First-principles data

formula; symmetry; case; theory; remark; result
4H-SiC; P63mc; Ir on Si's site, on the hexagonal site of Si, net spin 1 μB at charge 0 and 2 μB at charge -1; DFT-r2SCAN; -; "ΔQ (0/-1) 0.60 amu^½ Å; maximum atomic displacement between charge states 0 and -1 0.07 Å"
hydrogen-terminated silicon (110) with one hydrogen atom on each outermost silicon atom; -; "surface Si atom (bonded to H and 3 Si; 2.0 Å below the adsorbate-free surface's top heavy atom) beside reacted F2 (split into 2 × F (on Si)), areal coverage of 0.80 per square nanometer"; PBEsol ΔSCF on r2SCAN+rVV10 geometries; other products may be lower; "Si 2p3/2 BE (vs. E_vac of the adsorbate-free surface, one-point calibration to experiment) 104.16 eV; Si 2p3/2 BE shift from the substrate signal 0.14 eV"
a-InGaO (In:Ga = 1:1); -; "O atom (bonded to 3 In and 1 Ga; 3.01 Å from the defect) at interstitial H (charge +1; as a hydroxyl; nearest metals Ga at 2.4 Å, In at 2.6 Å, Ga at 2.9 Å, In at 3.0 Å and In at 3.2 Å)"; HSE06 on r2SCAN geometries; "such values missed their lab check; a learned potential made the glass"; ¹⁷O NMR quadrupolar coupling parameter C_Q 2.28 MHz
pristine W(110); -; W(CO)6 adsorbed, lateral cell area: 1.13 nm²; optB88-vdW//r2SCAN+rVV10; "not checked against measurements; the adsorbed molecule has a nearly broken bond"; molecular ΔE_ads (negative for binding) -4.42 eV
gaseous AsCl2(NHMe); -; name: dichloro(methylamino)arsine; ωB97M-V//ωB97X-D3(BJ); -; "N(2p) character of the hole left by vertical ionisation 70 %; Cl(3p) character of the hole left by vertical ionisation 12 %; H(1s) character of the hole left by vertical ionisation 9 %; rms radius of the orbital vacated by ionization without geometry relaxation 1.6 Å"
slab model of the orthorhombic Pca21 HfO₂ (011) surface (free-standing, 8 cation layers); -; polar axis: c, adsorbed HCl: 1 per face, cell area: 37 Å²; PBEsol on r2SCAN+rVV10 geometries; not checked against measurements; parent-crystal ΔE vs. bulk monoclinic (P21/c) 60.0 meV per cation
reaction Ni(Me-amd)2(g) + 3 SiH2Cl2(g) → NiSi(s) + 2 CH3NC(CH3)NCH2(g) + 2 SiHCl3(g) + 3 H2(g); -; Me-amd: N,N'-dimethylacetamidinate; RPBE//rev-vdW-DF2; this method missed its lab check, putting depositions too far uphill; "ΔE_elec of reaction 0.53 eV; ΔrG at 200 °C, pi = 1 bar for every gas -1.60 eV; ΔrG at 300 °C, pi = 1 bar for every gas -1.96 eV; ΔrG at 400 °C, pi = 1 bar for every gas -2.32 eV"
amorphous SiBCN with 8 at.% H (Si₂₈B₂₄N₅₄C₈H₁₀ model); -; one N2 molecule, deepest energy well in a single cell, centered 3 Å from the closest atom of the undisturbed matrix, with a closest contact of 2.62 Å between N and H; r2SCAN+rVV10; "not checked against measurements; the glass is a bond-switching model; for the intact gas, which may also react with the glass"; "solution energy (relative to the free gas, negative if bound) -0.34 eV; zero-point energy (ZPE) contribution to the energy of solution 0.03 eV"
α-cristobalite SiO2(101) with 4.9 single silanols per nm²; -; "O atom (in C4H10AlO4; bonded to 2 O) of the adsorbed product of the step O-AlMe(OiPr)* + O3 → O-AlMe(OCMe2-OOOH)* (earlier: AlMe2(OiPr) monomer binds at O-H and loses Me as CH4), coverage 0.61 per nm²"; r2SCAN ΔSCF on r2SCAN+rVV10 geometries; "its lab check passed, but had no case like this; the product may have lower forms"; O 1s CLS in the initial-state approximation, relative to the substrate peak 2.64 eV
dinickel silicide (Ni₂Si); Pnma, #62; 0.2 atomic percent excess nickel; RPBE + transition-state theory with r2SCAN vibrations; "the same calculation in r2SCAN missed its lab check on diffusion in compounds; a lower path may exist"; "activation energy for net-transport (non-tracer) diffusion of whole formula units along the b axis at 300 °C 1.82 eV; lg(D∥b/(cm²/s)) for net, non-tracer transport of complete formula units, T = 100 °C -26.9; lg(D∥b/(cm²/s)) for net, non-tracer transport of complete formula units, T = 300 °C -18.1; lg(D∥b/(cm²/s)) for net, non-tracer transport of complete formula units, T = 400 °C -15.8"
gaseous [NbH5]2; -; -; PBE0-D3(BJ); -; "d_min(Nb-H), central atom to ligand 1.728 Å; r_max(Nb–H), central atom to ligand 1.968 Å; intrinsic atomic orbital (IAO) charge of the central Nb atom 0.86 e; Q_Bader of the central Nb 1.89 e; intramolecular distance between the two central atoms 2.855 Å"
gas-phase reaction MoO2HCl → MoO2 + HCl; -; -; r2SCAN-D4//PBE0-D3(BJ); not checked against measurements; ΔrH(298 K) 318.8 kJ mol⁻¹